| crystal | symmetry | method | remark | enthalpy of formation [eV atom⁻¹] |
|---|---|---|---|---|
| Ni₃AgCu₂Al₂ | #47 | AM05 | doubtful: it includes the strain energy of another functional's geometry | -0.3 |